DFT results

crystal, symmetry, case, functional, remark, result
sapphire (Al2O3), -, "Mg replacing Al, μ_tot(q = 0) = 1 μB, μ_tot(q = -1) = 0 μB", DFT (r2SCAN), depends on the cell's size; such values missed their lab check, "effective phonon energy (charge 0, along the 0/-1 configuration coordinate) 53 meV; relaxation energy (charge -1, from the geometry of charge 0) 0.45 eV; Huang Rhys factor (charge -1, from the geometry of charge 0) 4.5; effective phonon energy (charge -1, along the 0/-1 configuration coordinate) 70 meV; emission width at 0 K (electron capture at charge 0) 0.52 eV"
wurtzite GaN, P63mc, "Al on Ga's site next to P on N's site, net spin 1 μB at charge +1 and 0 μB at charge 0", hybrid DFT (HSE06), the pair isn't bound at some charges; such values missed their lab check, "effective phonon energy (charge +1, along the +1/0 configuration coordinate) 34 meV; relaxation energy (charge 0, from the geometry of charge +1) 0.46 eV; Huang Rhys factor (charge 0, from the geometry of charge +1) 9.2; effective phonon energy (charge 0, along the +1/0 configuration coordinate) 41 meV; emission width at 0 K (electron capture at charge +1) 0.39 eV"
β-Si3N4, P63/m, "C on Si's site, net spin 1 μB at charge +1 and 0 μB at charge 0", DFT (r2SCAN), one vibration describes it poorly; one charge would lose its carrier to a band; such values missed their lab check, "effective phonon energy (charge +1, along the +1/0 configuration coordinate) 39 meV; Huang Rhys factor (charge 0, from the geometry of charge +1) 20; effective phonon energy (charge 0, along the +1/0 configuration coordinate) 69 meV; emission width at 0 K (electron capture at charge +1) 0.45 eV"
α-quartz GeO2, -, "B replacing Ge, total magnetic moment 2 μB for q = +1 and 1 μB for q = 0, metastable configuration at q = +1", hybrid DFT (HSE06), the same atoms are lower as another defect; such values missed their lab check, "effective phonon energy (charge +1, along the +1/0 configuration coordinate) 29 meV; relaxation energy (charge 0, from the geometry of charge +1) 1.42 eV; Huang Rhys factor (charge 0, from the geometry of charge +1) 32; effective phonon energy (charge 0, along the +1/0 configuration coordinate) 39 meV; emission width at 0 K (electron capture at charge +1) 0.62 eV"
rutile SnO2, -, "Sc replacing Sn, μ_tot(q = +1) = 2 μB, μ_tot(q = 0) = 1 μB", hybrid DFT (HSE06), such values missed their lab check, "effective phonon energy (charge +1, along the +1/0 configuration coordinate) 27 meV; relaxation energy (charge 0, from the geometry of charge +1) 1.28 eV; Huang Rhys factor (charge 0, from the geometry of charge +1) 35; effective phonon energy (charge 0, along the +1/0 configuration coordinate) 32 meV"
ordered Hf0.5Zr0.5O2, Pc, "La replacing Zr, μ_tot(q = 0) = 1 μB, μ_tot(q = -1) = 0 μB", hybrid DFT (HSE06), the same atoms are lower as another defect; such values missed their lab check, "effective phonon energy (charge 0, along the 0/-1 configuration coordinate) 32 meV; relaxation energy (charge -1, from the geometry of charge 0) 1.56 eV; Huang Rhys factor (charge -1, from the geometry of charge 0) 40; effective phonon energy (charge -1, along the 0/-1 configuration coordinate) 35 meV; emission width at 0 K (electron capture at charge 0) 0.65 eV"
zinc-blende GaP, F-43m, "vacancy of P, net spin 1 μB at charge +2 and 0 μB at charge +1", DD-r2SCAN, one charge is never the lowest (negative U); such values missed their lab check, "effective phonon energy (charge +2, along the +2/+1 configuration coordinate) 10 meV; relaxation energy (charge +1, from the geometry of charge +2) 0.55 eV; Huang Rhys factor (charge +1, from the geometry of charge +2) 48; effective phonon energy (charge +1, along the +2/+1 configuration coordinate) 11 meV; emission width at 0 K (electron capture at charge +2) 0.16 eV"
anatase TiO2, -, "Mg replacing Ti, μ_tot(q = +1) = 1 μB, μ_tot(q = 0) = 0 μB", hybrid DFT (HSE06), the same atoms are lower as another defect; such values missed their lab check, "effective phonon energy (charge +1, along the +1/0 configuration coordinate) 38 meV; relaxation energy (charge 0, from the geometry of charge +1) 1.56 eV; Huang Rhys factor (charge 0, from the geometry of charge +1) 32; effective phonon energy (charge 0, along the +1/0 configuration coordinate) 44 meV; emission width at 0 K (electron capture at charge +1) 0.64 eV"
3C-SiC, F-43m, "Be on Si's site, net spin 2 μB at charge 0 and 1 μB at charge -1", hybrid DFT (HSE06), the spin is unsure; such values missed their lab check, "effective phonon energy (charge 0, along the 0/-1 configuration coordinate) 48 meV; relaxation energy (charge -1, from the geometry of charge 0) 0.48 eV; Huang Rhys factor (charge -1, from the geometry of charge 0) 6.1; effective phonon energy (charge -1, along the 0/-1 configuration coordinate) 75 meV"